Computed values

MnP-type PtSi was studied in PBE, where its electronic density of states near the Fermi level (within about 0.4 eV) equals 0.248 states/eV per atom. Within PBEsol, Ni2Ge (Pnma) is found to have an electronic density of states near the Fermi level (within about 0.4 eV) of 0.496 states/eV per atom. As_S (next to 2 Mo and 1 W) in MoW2NbS8 (Pmm2) (1 out of 32) was studied in r2SCAN (remark: doubtful), where its electronic density of states near the Fermi level (within about 0.4 eV) equals 0.280 states/eV per atom. Within PBEsol, TaHfC2 (R-3m) is found to have an electronic density of states near the Fermi level (within about 0.4 eV) of 0.267 states/eV per atom.